DFT results

Task: estimate the r2SCAN on r2SCAN+rVV10 geometries result for a surface Si atom (bonded to F and 2 Si, and to O of the adsorbate; 1.4 Å below the adsorbate-free surface's top heavy atom) beside reacted HCOOH (inserted into a surface Si-Si bond) on Si(100)-(2×1), with one F on each dimer atom (coverage 0.85 per nm²) (remark: other products may be lower).
Answer: Bader charge of Si (ground state) 1.61 e and Bader charge of Si (with the core hole, counting its charge) 0.90 e